DFT results

* pristine Cu(111) against hydroxylated m-ZrO₂(1̄11) carrying 4.5 μ-OH per nm², initial uptake of HfCl4 after the inhibitor ethanol (100 Pa; a layer with a one-molecule gap in each cell wherever it stays), P_prec = 10 Pa: transition-state theory on optB88-vdW//r2SCAN+rVV10 (no better than guessing on published processes) (remark: r2SCAN+rVV10 missed its lab check on sticking probabilities; first steps on ideal surfaces, not a film's selectivity; the limits are for a further step that takes 1 s or no time; this approach missed its lab check on selectivity; uptake on ZrO2 may be too high) minimum log10 ratio of the uptake rate on Cu(111) to that on ZrO₂ at 150 °C -8.1, minimum log10 ratio of the uptake rate on Cu(111) to that on ZrO₂ at 250 °C -9.6, minimum log10 ratio of the uptake rate on Cu(111) to that on ZrO₂ at 350 °C -10.6, log10(uptake rate on Cu(111) / uptake rate on ZrO₂) at 150 °C, upper limit 0.0, log10(uptake rate on Cu(111) / uptake rate on ZrO₂) at 250 °C, upper limit 0.0, log10(uptake rate on Cu(111) / uptake rate on ZrO₂) at 350 °C, upper limit 0.0